Q: What does r2SCAN+rVV10 give for Al<sub>2</sub>NbTi<sub>3</sub> (P-3m1)?
A: The volume is 16.5 Å^3/atom.

Task: estimate the r2SCAN result for ZnAg<sub>2</sub>SiTe<sub>4</sub> (I-4).
Answer: r2SCAN Boltzmann-transport lattice thermal conductivity κ<sub>l</sub> along the best-conducting direction at 300 K 1.28 W/m-K

Task: estimate the HSE06, on the structure from r2SCAN, of the electrons alone, at long wavelengths result for Ti<sub>2</sub>HfO<sub>6</sub> (P4<sub>2</sub>/mnm).
Answer: HSE06-calculated refractive-index anisotropy Δn 0.148 and n<sub>HSE06</sub> 2.307

Task: estimate the r2SCAN+rVV10 result for ScCuIn2 (Cmcm).
Answer: volume 19.4 Å^3/atom

Q: What does r2SCAN give for the Mn5Si3-type Zr<sub>5</sub>Si<sub>3</sub> (0001) surface (P6<sub>3</sub>/mcm)?
A: The surface energy γ is 1.88 J m-2.

Q: What does r2SCAN give for the HgPt<sub>7</sub>Ca<sub>2</sub>P<sub>3</sub> (0 0 1) surface (I-4m2)?
A: The surface energy γ is 1.08 J m-2.

Task: estimate the Boltzmann equation in r2SCAN result for NaBH<sub>4</sub> (Pnma).
Answer: mean phonon Γ/ω (r2SCAN, 300 K) 44.9 %

Task: estimate the r2SCAN result for the PtMg<sub>2</sub> (1 0 1) surface (I4/mcm).
Answer: electron work function 3.89 eV

Task: estimate the DD-r2SCANH with spin-orbit coupling result for Ta<sub>2</sub>Sr<sub>5</sub>O<sub>10</sub> (P2<sub>1</sub>).
Answer: theoretical bandgap energy 6.14 eV

Task: estimate the r2SCAN result for MoCa<sub>3</sub>O<sub>6</sub> (Cmc2<sub>1</sub>).
Answer: static k value 8.0

Q: What does rev-vdW-DF2 give for Ba3ZnGa (Cmcm)?
A: The magnetic moment per atom is 0.00 μB/atom.

Q: What does HSE06 give for MgCu<sub>2</sub>SiS<sub>4</sub> (I-42m)?
A: The phonon thermal conductivity in the direction of highest conductivity at 300 K from HSE06 Boltzmann transport calculations is 5.71 W/m-K.

Task: estimate the r2SCAN+U, Reuss's bound at 300 K result for NiVF6 (R-3).
Answer: r2SCAN+U Reuss bulk modulus B<sub>R</sub> at 300 K 22.6 GPa

Q: What does r2SCAN, for the best-conducting or the mean polarisation give for NaCl-type ZrAs (remark: above a zero of ε1 at 1.78 eV that is too damped to count)?
A: The lowest plasmon energy for the most conductive or the average polarisation is 18.61 eV.

Task: estimate the r2SCAN result for the Mn<sub>3</sub>LiO<sub>6</sub> (0 1 0) surface (C2/c).
Answer: surface energy γ 0.86 J m-2

Q: What does Boltzmann equation in r2SCAN give for La<sub>2</sub>B<sub>4</sub>O<sub>9</sub> (P-1)?
A: The relative coherence contribution to the lattice thermal conductivity at 300 K (BTE, r2SCAN) is 5.63 %, the max/min LTC anisotropy at 300 K (DFT-r2SCAN + BTE) is 1.52, the κ<sub>lat</sub> along the lowest-conductivity axis (T = 300 K, BTE, r²SCAN) is 4.42 W/m-K, the mean relative phonon linewidth at 300 K (BTE, r2SCAN) is 1.28 %, the isotropic average of the lattice thermal conductivity tensor at 300 K (Boltzmann transport, r2SCAN meta-GGA) is 5.64 W/m-K and the mean phonon thermal conductivity κ<sub>ph</sub> at 300 K and 20 nm grain size calculated with the r2SCAN functional is 2.06 W/m-K.

Task: estimate the r2SCAN+rVV10 result for In<sub>7</sub>ZnBa<sub>2</sub> (P4mm).
Answer: average interband ε<sub>2</sub> from 800 to 2500 nm 26.5, average 700–1350 nm optical absorption per particle volume for a small spherical nanoparticle in water 4.9 μm² per μm³ and average 400–700 nm optical absorption per particle volume for a small spherical nanoparticle in water 11.9 μm² per μm³

Q: What does HSE06 give for Ba<sub>3</sub>SiO<sub>5</sub> (I4/mcm)?
A: The theoretical smallest valence-to-conduction band separation at the same k-point is 5.04 eV and the theoretical band gap in the presence of spin-orbit coupling is 4.98 eV.

Q: What does a calculation of effective masses (r2SCAN on HSE06's structure, without spin-orbit coupling) give for Al(NO<sub>3</sub>)<sub>3</sub>·6H<sub>2</sub>O (C2/c)?
A: The splitting between the lowest and next conduction bands at the conduction band minimum is 0.11 eV, the smallest energy separation to the next band among states near the valence band maximum is 0.00 eV, the magnitude of the exchange splitting of the valence band edge is 0.00 eV and the splitting between the top two valence bands at the VBM is 0.04 eV.

Task: estimate the r2SCAN+D4 result for GeTe (Cmcm).
Answer: magnetic moment per atom 0.00 μB/atom

Q: What does r2SCAN give for melilite-type MgSr<sub>2</sub>Ge<sub>2</sub>O<sub>7</sub>?
A: The r2SCAN electronic dielectric constant is 2.91.

Task: estimate the vdW-DF-cx result for InBiS<sub>3</sub> (P2<sub>1</sub>/m).
Answer: volume 24.6 Å^3/atom

Task: estimate the r2SCAN result for the HfN (10-12) surface (P6<sub>3</sub>/mmc).
Answer: electron work function 3.59 eV
Experiment gives HfN (Fm-3m) a work function of 3.7 eV.

Task: estimate the AMSET without the carriers' screening of phonons (r2SCAN's bands fitted to HSE06's, with spin-orbit coupling) result for CdMgSe<sub>2</sub> (P-4m2).
Answer: electron mobility at 600 K (AMSET) 79 cm2/V·s, maximum n-type power factor at 600 K (AMSET) 3.3 μW/(cm K²), Seebeck coefficient calculated with AMSET at 600 K and an electron concentration of 10¹⁹ cm⁻³ -178 μV K⁻¹, peak n-type ZT at 600 K with an assumed lattice thermal conductivity 0.17, electron drift mobility along the second-best axis at T = 600 K from AMSET 81 cm2/V·s and polar optical phonon scattering rate of electrons in the pure crystal at 600 K 115.6 per ps

Task: estimate the r2SCAN+U result for MgCrVP<sub>2</sub>O<sub>10</sub>H<sub>2</sub> (P-1) (remark: without scattering by spins).
Answer: a-axis lattice thermal conductivity κ<sub>lat</sub> at 300 K (r2SCAN+U, phonon BTE) 11.93 W/m-K, κ<sub>lat</sub>,b (300 K, BTE, r²SCAN+U) 13.30 W/m-K, lattice thermal conductivity along the c axis at 300 K (BTE, r2SCAN+U) 10.02 W/m-K, r2SCAN+U Boltzmann-transport lattice thermal conductivity κ<sub>l</sub> along the highest-κ direction at 300 K 13.37 W/m-K and directionally averaged isotopically pure lattice thermal conductivity κ<sub>lat</sub> at 300 K from the Boltzmann transport equation with r²SCAN+U 11.27 W/m-K

Q: What does r2SCAN give for MnRh4In3 (P4/mmm)?
A: The volume is 15.9 Å^3/atom.

Task: estimate the r2SCAN result for Li3Nb3TeO12 (P1).
Answer: static k value 33.3

Q: What does HSEsol give for Mg<sub>2</sub>TeSe (R3m)?
A: The heat of formation is -1.19 eV atom⁻¹.

Task: estimate the r2SCAN+U result for YScV2O8 (I-4m2).
Answer: volume 12.5 Å^3/atom

Q: What does r2SCAN give for La2TeS2 (P-3m1)?
A: The magnetic moment per atom is 0.00 μB/atom.

Task: estimate the r2SCAN result for TaHfN (P-3m1).
Answer: B<sub>0</sub> 240 GPa

Q: What does r2SCAN+U give for VPO<sub>5</sub>H (P-1)?
A: The volume is 10.6 Å^3/atom.